MgNb2O6 (space group Pbcn) by r²SCAN -> κ_lat along the a axis at 600 K from the phonon Boltzmann equation in r2SCAN 2.92 W/(m K), phonon thermal conductivity along b at 600 K from r²SCAN Boltzmann transport calculations 2.72 W/(m K), phonon thermal conductivity along the c axis at 600 K from r2SCAN Boltzmann transport calculations 4.34 W/(m K), thermal-conductivity-weighted median phonon mean free path at 600 K from r2SCAN BTE calculations 15.1 nm, average lattice thermal conductivity κ_L at 600 K without isotope scattering (Boltzmann transport equation, r2SCAN) 3.34 W/(m K), four-phonon scattering fraction for heat-carrying modes at 600 K from the Boltzmann transport equation with r2SCAN 6.7 %
cubic Zr₃Al₂O (space group P4₁32, No. 213) by r²SCAN (remark: without scattering by electrons; metallic, and in good metals electrons carry most of the heat; the lattice part leaves out scattering by electrons, so may be too high) -> κ_lat along the a axis at 600 K from the phonon Boltzmann equation in r2SCAN 4.80 W/(m K), phonon thermal conductivity along b at 600 K from r²SCAN Boltzmann transport calculations 4.80 W/(m K), phonon thermal conductivity along the c axis at 600 K from r2SCAN Boltzmann transport calculations 4.80 W/(m K), average lattice thermal conductivity κ_L at 600 K without isotope scattering (Boltzmann transport equation, r2SCAN) 4.87 W/(m K), phonon thermal conductivity κ_ph in the direction where it is highest, from the Boltzmann equation with r2SCAN at 600 K 4.80 W/(m K)
Y3GaO6 (space group Cmc21) by r²SCAN -> κ_lat along the a axis at 600 K from the phonon Boltzmann equation in r2SCAN 3.01 W/(m K), phonon thermal conductivity along b at 600 K from r²SCAN Boltzmann transport calculations 2.40 W/(m K), phonon thermal conductivity along the c axis at 600 K from r2SCAN Boltzmann transport calculations 3.71 W/(m K), thermal-conductivity-weighted median phonon mean free path at 600 K from r2SCAN BTE calculations 20.7 nm, average lattice thermal conductivity κ_L at 600 K without isotope scattering (Boltzmann transport equation, r2SCAN) 3.05 W/(m K), four-phonon scattering fraction for heat-carrying modes at 600 K from the Boltzmann transport equation with r2SCAN 9.5 %
cubic BaLa₂O₄ (space group Fd3̄m, No. 227) by r²SCAN -> κ_lat along the a axis at 600 K from the phonon Boltzmann equation in r2SCAN 3.50 W/(m K), phonon thermal conductivity along b at 600 K from r²SCAN Boltzmann transport calculations 3.50 W/(m K), phonon thermal conductivity along the c axis at 600 K from r2SCAN Boltzmann transport calculations 3.50 W/(m K), thermal-conductivity-weighted median phonon mean free path at 600 K from r2SCAN BTE calculations 45.2 nm, average lattice thermal conductivity κ_L at 600 K without isotope scattering (Boltzmann transport equation, r2SCAN) 3.51 W/(m K), four-phonon scattering fraction for heat-carrying modes at 600 K from the Boltzmann transport equation with r2SCAN 8.1 %
calcium-ferrite-type CaGa2O4 (space group Pnma) by r²SCAN -> κ_lat along the a axis at 600 K from the phonon Boltzmann equation in r2SCAN 3.49 W/(m K), phonon thermal conductivity along b at 600 K from r²SCAN Boltzmann transport calculations 5.31 W/(m K), phonon thermal conductivity along the c axis at 600 K from r2SCAN Boltzmann transport calculations 3.43 W/(m K), thermal-conductivity-weighted median phonon mean free path at 600 K from r2SCAN BTE calculations 9.5 nm, average lattice thermal conductivity κ_L at 600 K without isotope scattering (Boltzmann transport equation, r2SCAN) 4.09 W/(m K), four-phonon scattering fraction for heat-carrying modes at 600 K from the Boltzmann transport equation with r2SCAN 7.3 %
triclinic Y₄Al₄O₁₁ (space group P1, No. 1) by r²SCAN -> κ_lat along the a axis at 600 K from the phonon Boltzmann equation in r2SCAN 4.75 W/(m K), phonon thermal conductivity along b at 600 K from r²SCAN Boltzmann transport calculations 4.01 W/(m K), phonon thermal conductivity along the c axis at 600 K from r2SCAN Boltzmann transport calculations 5.24 W/(m K), thermal-conductivity-weighted median phonon mean free path at 600 K from r2SCAN BTE calculations 38.2 nm, average lattice thermal conductivity κ_L at 600 K without isotope scattering (Boltzmann transport equation, r2SCAN) 4.67 W/(m K), four-phonon scattering fraction for heat-carrying modes at 600 K from the Boltzmann transport equation with r2SCAN 6.0 %
monoclinic Al₄TiO₈ (space group C2/m, No. 12) by r²SCAN -> κ_lat along the a axis at 600 K from the phonon Boltzmann equation in r2SCAN 5.27 W/(m K), phonon thermal conductivity along b at 600 K from r²SCAN Boltzmann transport calculations 14.28 W/(m K), phonon thermal conductivity along the c axis at 600 K from r2SCAN Boltzmann transport calculations 6.28 W/(m K), thermal-conductivity-weighted median phonon mean free path at 600 K from r2SCAN BTE calculations 9.8 nm, average lattice thermal conductivity κ_L at 600 K without isotope scattering (Boltzmann transport equation, r2SCAN) 8.77 W/(m K), four-phonon scattering fraction for heat-carrying modes at 600 K from the Boltzmann transport equation with r2SCAN 11.5 %
hexagonal SrBe₃O₄ (space group P6̄2c, No. 190) by r²SCAN -> κ_lat along the a axis at 600 K from the phonon Boltzmann equation in r2SCAN 5.69 W/(m K), phonon thermal conductivity along b at 600 K from r²SCAN Boltzmann transport calculations 5.69 W/(m K), phonon thermal conductivity along the c axis at 600 K from r2SCAN Boltzmann transport calculations 4.82 W/(m K), thermal-conductivity-weighted median phonon mean free path at 600 K from r2SCAN BTE calculations 4.1 nm, average lattice thermal conductivity κ_L at 600 K without isotope scattering (Boltzmann transport equation, r2SCAN) 5.40 W/(m K), four-phonon scattering fraction for heat-carrying modes at 600 K from the Boltzmann transport equation with r2SCAN 13.3 %
rhombohedral magnesium zirconium trioxide (space group R3c, No. 161) by r²SCAN -> κ_lat along the a axis at 600 K from the phonon Boltzmann equation in r2SCAN 4.94 W/(m K), phonon thermal conductivity along b at 600 K from r²SCAN Boltzmann transport calculations 4.94 W/(m K), phonon thermal conductivity along the c axis at 600 K from r2SCAN Boltzmann transport calculations 5.23 W/(m K), thermal-conductivity-weighted median phonon mean free path at 600 K from r2SCAN BTE calculations 20.5 nm, average lattice thermal conductivity κ_L at 600 K without isotope scattering (Boltzmann transport equation, r2SCAN) 5.06 W/(m K), four-phonon scattering fraction for heat-carrying modes at 600 K from the Boltzmann transport equation with r2SCAN 7.2 %
trigonal GaGeO₃ (space group P3̄1m, No. 162) by r²SCAN -> κ_lat along the a axis at 600 K from the phonon Boltzmann equation in r2SCAN 13.09 W/(m K), phonon thermal conductivity along b at 600 K from r²SCAN Boltzmann transport calculations 13.09 W/(m K), phonon thermal conductivity along the c axis at 600 K from r2SCAN Boltzmann transport calculations 8.73 W/(m K), thermal-conductivity-weighted median phonon mean free path at 600 K from r2SCAN BTE calculations 73.8 nm, average lattice thermal conductivity κ_L at 600 K without isotope scattering (Boltzmann transport equation, r2SCAN) 11.74 W/(m K), four-phonon scattering fraction for heat-carrying modes at 600 K from the Boltzmann transport equation with r2SCAN 6.0 %